DFT results

When O/Rh(100) (fcc Rh) at 4.3 O atoms/nm² after random deposition and annealing (configurational average (2 samples), supercell area A = 116 Å²) is calculated with r2SCAN meta-GGA (remark: the samples are probably one ordered structure), the mean Rh-O bond length at the interface with the substrate, added-atom bonds only is 2.04 Å.